DFT results

PBEsol predicts that Zn3Hg3CdS7 (space group R3m) (remark: doubtful: the gap is so narrow that the bands may be inverted) has an effective mass of electrons of 0.05 m_0.